DFT results

SiH3CH3* on Si-terminated IrSi(011) (b < a < c) at a preadsorbed Si coverage of 7.6 nm⁻², lateral cell area: 1.57 nm² | rev-vdW-DF2 (remark: this method missed its lab check on clean surfaces) | Ead (negative = bound): -0.39 eV
acetylacetone (enol) adsorbed on GaN(10-10), with one NH2 on each top Ga and one H on each top N, non-dissociative adsorption, θ = 1.01 nm⁻² | r2SCAN+rVV10 (remark: not checked against measurements; at best metastable, as a reacted form is lower in r2SCAN+rVV10) | energy of adsorption, negative when adsorption is favorable: -0.60 eV
SiMe3(NMe2) adsorbed on Pt(111), with a quarter layer of O in fcc hollows (2×2), non-dissociative adsorption, θ = 0.94 nm⁻² | vdW-DF2 (remark: not checked against measurements) | energy of adsorption, negative when adsorption is favorable: -0.85 eV
aniline adsorbed on clean GaSb(110), non-dissociative adsorption, θ = 0.63 nm⁻² | ωB97M-V//r2SCAN+rVV10 (remark: the same calculation in r2SCAN+rVV10 missed its lab check) | energy of adsorption, negative when adsorption is favorable: -1.33 eV
CH3CH2OH adsorbed on Cl-precovered Ru(0001) with 5.9 Cl atoms per nm², lateral cell area: 1.02 nm² | rev-vdW-DF2 (remark: this method missed its lab check on clean surfaces) | Ead (negative = bound): -0.98 eV | ΔE_ads relative to the clean surface (positive = weaker adsorption): -0.14 eV
Ni(Me-amd)2 adsorbed on Al/Ni-terminated NiAl(110) precovered with 7.3 CH3 per nm², 1.64 nm² cell, Me-amd: N,N'-dimethylacetamidinate | optB88-vdW//rev-vdW-DF2 (remark: the same calculation in rev-vdW-DF2 missed its lab check on clean surfaces; the surface itself rearranges; a bond is so stretched that an adsorbate may be little more than its pieces; the layer rearranges into a higher form than its reference, and a lower one may exist) | Ead (negative = bound): -1.29 eV | ΔE_ads relative to the clean surface (positive = weaker adsorption): 2.21 eV
SiHCl3 at Ni-terminated Ni2Si(100) (δ phase, b < a < c axis convention) precovered by 5.7 Cl per nm², lateral cell area: 1.05 nm² | RPBE//rev-vdW-DF2 (remark: the same calculation in rev-vdW-DF2 missed its lab check on clean surfaces) | Ead (negative = bound): 0.47 eV
GaMe3 adsorbed on AlN(10-10), with one OH on each top Al and one H on each top N, non-dissociative adsorption, θ = 1.08 nm⁻² | r2SCAN+rVV10 (remark: not checked against measurements; the surface is metastable, as it has a lower form) | energy of adsorption, negative when adsorption is favorable: -0.97 eV
SiH3(NMe2) adsorbed on InP(100)-(2×2), ending in P dimers with one H each, non-dissociative adsorption, θ = 0.72 nm⁻² | rev-vdW-DF2//r2SCAN+rVV10 (remark: not checked against measurements) | energy of adsorption, negative when adsorption is favorable: -0.46 eV
NH2 adsorbed on diamond(111), with one H on each top C atom, coverage 1.14 per nm², intact | RPBE-D3//r2SCAN+rVV10 (remark: not checked against measurements; at best metastable, as a reacted form is lower in r2SCAN+rVV10) | energy of adsorption, negative when adsorption is favorable: -0.21 eV
CO2 adsorbed on amine-functionalized monoclinic HfO2(001) with bridging NH2 and bridging OH at 3.8 and 3.8 per nm², respectively, non-dissociative adsorption, θ = 0.95 nm⁻² | r2SCAN+rVV10 (remark: not checked against measurements; the surface is metastable, as it has a lower form; at best metastable, as a reacted form is lower in r2SCAN+rVV10) | energy of adsorption, negative when adsorption is favorable: -0.49 eV
NH2 on C-type (bixbyite) In2O3(111) after fluorination to 3.4 bridging F per square nanometre, non-dissociative adsorption, θ = 0.56 nm⁻² | RPBE-D3//r2SCAN+rVV10 (remark: not checked against measurements) | energy of adsorption, negative when adsorption is favorable: -0.91 eV
Si3H8/C6H6-covered tetragonal MoSi2(112) (Si-terminated, 1.8 C6H6/nm²), lateral cell area: 1.65 nm² | optB88-vdW//rev-vdW-DF2 (remark: the same calculation in rev-vdW-DF2 missed its lab check on clean surfaces) | Ead (negative = bound): -0.84 eV
single Cl atom bound to the Si-terminated tetragonal WSi2(112) slab already carrying 4.8 I adatoms per nm², lateral cell area: 1.24 nm² | r2SCAN+rVV10//rev-vdW-DF2 (remark: the same calculation in rev-vdW-DF2 missed its lab check on clean surfaces; the surface itself rearranges; the layer rearranges into a higher form than its reference, and a lower one may exist) | Ead (negative = bound): -2.91 eV | ΔE_ads relative to the clean surface (positive = weaker adsorption): 1.02 eV
adsorbed Rh(CH2CHCH2)(CO)2 on RhAl(110) (mixed Al/Rh termination, Al precoverage 15.8 nm⁻²), lateral cell area: 1.01 nm² | rev-vdW-DF2 (remark: this method missed its lab check on clean surfaces; the surface itself rearranges) | Ead (negative = bound): -2.02 eV
Zr(NEtMe)4 adsorbed on hydroxylated rutile SnO2(110), with 4.7 terminal OH and 4.7 bridging OH per nm², non-dissociative adsorption, θ = 0.58 nm⁻² | RPBE-D3//r2SCAN+rVV10 (remark: not checked against measurements; the gap nearly closes, so it's sensitive to the cell and method; depends on the slab's thickness; at best metastable, as a reacted form is lower in r2SCAN+rVV10) | energy of adsorption, negative when adsorption is favorable: -1.17 eV
Si3H8 adsorbed on Si-terminated PtSi(011) (axes b < a < c) precovered with 3.8 CH3 per nm², 1.58 nm² cell | optB88-vdW//rev-vdW-DF2 (remark: the same calculation in rev-vdW-DF2 missed its lab check on clean surfaces) | Ead (negative = bound): -0.68 eV | ΔE_ads relative to the clean surface (positive = weaker adsorption): -0.09 eV
CH3N(CH3)CH2CH2NCH2 adsorbate on the Co/Si-terminated CoSi2(110) facet | rev-vdW-DF2 (remark: this method missed its lab check) | Ead (negative = bound): -2.61 eV | E_f [CH4(g)/NH3(g)/H2(g) reference]: 3.58 eV
iPrOH adsorbed on Si(111), with one CH3 on each top Si atom, non-dissociative adsorption, θ = 0.87 nm⁻² | ωB97M-V//r2SCAN+rVV10 (remark: not checked against measurements) | energy of adsorption, negative when adsorption is favorable: -0.30 eV
Mo(CH2CHCH2)Cp(CO)2 adsorbed on Mo(321) precovered with 6.6 CO per nm², lateral cell area: 1.67 nm² | r2SCAN+rVV10//rev-vdW-DF2 (remark: the same calculation in rev-vdW-DF2 missed its lab check on clean surfaces; an adsorbate's ring lies on the surface, and has nearly left its metal) | Ead (negative = bound): -3.79 eV
MoF5 adsorbed on Si-terminated Mo3Si(110) precovered with 5.2 I per nm², lateral cell area: 1.35 nm² | rev-vdW-DF2 (remark: this method missed its lab check on clean surfaces) | Ead (negative = bound): -2.19 eV
C6H6/Rh(100) adsorption system | optB88-vdW//rev-vdW-DF2 (remark: the same calculation in rev-vdW-DF2 missed its lab check) | Ead (negative = bound): -2.76 eV | formation energy w.r.t. CH4(g) + H2(g): 3.52 eV
ZrCl4 adsorbed on bare NiO(100), coverage 0.73 per nm², intact | RPBE-D3//r2SCAN+rVV10 (remark: not checked against measurements; no Hubbard U) | energy of adsorption, negative when adsorption is favorable: -2.34 eV
adsorbed Ni(PF3)4 on NiSi(111) (mixed Ni/Si termination, Ni precoverage 7.8 nm⁻²), lateral cell area: 1.54 nm² | rev-vdW-DF2 (remark: this method missed its lab check on clean surfaces; an adsorbed state may be short-lived) | Ead (negative = bound): -0.75 eV
Al(iPr-amd)(CH3)2 adsorbed on Al/Cu-terminated η2-CuAl(001) (axes b < c < a), iPr-amd: N,N'-diisopropylacetamidinate | rev-vdW-DF2 (remark: this method missed its lab check) | Ead (negative = bound): -1.24 eV | E_f (vs. Al(s), CH4(g), NH3(g), H2(g)): 5.43 eV
Al(CH3)F2 adsorbed on Al/Ru-terminated RuAl(110) | RPBE//rev-vdW-DF2 (remark: the same calculation in rev-vdW-DF2 missed its lab check) | Ead (negative = bound): -0.81 eV | E_f (vs. Al(s), CH4(g), HF(g), H2(g)): -2.69 eV
SiH2(NEt2)2 adsorbed on bare hexagonal La2O3(0001), coverage 0.62 per nm², intact | r2SCAN+rVV10 (remark: not checked against measurements) | energy of adsorption, negative when adsorption is favorable: -1.95 eV
octafluorocyclobutane adsorbed on bare wurtzite ZnO(10-10), coverage 0.75 per nm², intact | r2SCAN+rVV10 (remark: not checked against measurements) | energy of adsorption, negative when adsorption is favorable: -0.59 eV
BCl3 on the (0001) surface of low quartz, α-SiO2, with 9.7 F per nm², non-dissociative adsorption, θ = 0.70 nm⁻² | rev-vdW-DF2//r2SCAN+rVV10 (remark: not checked against measurements) | energy of adsorption, negative when adsorption is favorable: -0.22 eV
Cl2 on fluorinated anatase TiO2(101) (5.2 terminal and 5.2 bridging F per nm²), non-dissociative adsorption, θ = 0.86 nm⁻² | HSE06-D3//r2SCAN+rVV10 (remark: not checked against measurements) | energy of adsorption, negative when adsorption is favorable: -0.29 eV
Si2Cl6 adsorption on fluorinated β-Ga2O3(010) (2.9 F_t and 8.7 F_br per nm²), non-dissociative adsorption, θ = 0.73 nm⁻² | HSE06-D3//r2SCAN+rVV10 (remark: not checked against measurements; the surface is metastable, as it has a lower form) | energy of adsorption, negative when adsorption is favorable: -0.99 eV
Mo(CO)6 adsorbed on the clean β-Si3N4(0001) surface, non-dissociative adsorption, θ = 0.67 nm⁻² | RPA@PBEsol//r2SCAN+rVV10 (remark: not checked against measurements; the surface is metastable, as it has a lower form; at best metastable, as a reacted form is lower in r2SCAN+rVV10) | energy of adsorption, negative when adsorption is favorable: -4.77 eV